Computed values

crystal	space group	case	method	remark	result
Pd4NiAl5	P4/mmm	-	r2SCAN	-	D(E) averaged from about 0.4 eV below to about 0.4 eV above E$_F$ 0.328 states/eV per atom
Ga2SnI6	R3	Bi substituting for Sn, 1 in 4	LDA	-	calculated largest E$_g$ near the Fermi energy 1.570 eV; calculated ε(lowest unoccupied) − ε(highest occupied) 0.000 eV
Fr2Ni3S4	Fmmm	neutral Ni vacancy (site 1 of 2), 36-atom cell	BEEF-vdW	-	calculated largest E$_g$ near the Fermi energy 0.618 eV; calculated ε(lowest unoccupied) − ε(highest occupied) 0.097 eV
Au$_4$K$_2$AsPSe$_8$	P222, #16	-	TASK	doubtful	electron effective mass 0.80 m_0
Ca2NBr	R-3m	neutral N vacancy, 28-atom cell, from the pure elements	PBEsol	-	formation energy E$_f$ 3.71 eV
SrAuP	Immm	(100) surface, 8.6 Å film	PBEsol	-	calculated smallest valence-to-conduction band gap at the same k-point 0.293 eV
Nb4W2Mo3	P-3m1	(11-20) surface, 4.5 Å film	MACE-MPA-0 (machine-learned potential)	-	surface formation energy 2.48 J/m²
Nb$_2$Ti$_3$CN$_4$	I4mm, #107	neutral nitrogen monovacancy ($\mathrm{V_{N}}$) (site 2 of 4), 50 atoms/cell	r2SCAN	-	avg. 1NN radial relaxation around the defect (+ outward, − inward) 0.105 Å; max. displacement of host atoms 0.112 Å